Computed values

According to PBEsol with ACBN0's U's, Tl2Mn2O7 (space group Fd-3m) has a ⟨U_p⟩ (ACBN0, most electronegative anion) of 6.8 eV.